Simulation summary

| Compound | Case | Method | Remark | Leading-edge position of the O K-edge XAS at σ_abs = 0.25 Mb [eV] | Normalized first moment of the O K-edge XAS spectrum over 528–548 eV [eV] | E_peak (O K-edge XAS, peak 1 of 3) [eV] | E_peak (O K-edge XAS, 2nd of 3 peaks) [eV] | hν at O K-edge XAS peak 3 of 3 [eV] |
|---|---|---|---|---|---|---|---|---|
| amorphous phase of InGaZnO₄ (3 K/ps quench) | O atom (neighbours Ga at 1.80 Å (which has 4 O), Zn at 1.93 Å (4 O), In at 2.21 Å (6 O)), quenched structure 2 without defects, reorganized into a lower-energy form, spectrum broadened by 1 eV, energy scale aligned using the measured ZnO peak | LAK with a full core hole on r²SCAN geometries | such values missed their lab check; a learned potential made the glass | 531.97 | 538.69 | 533.8 | 537.5 | 546.5 |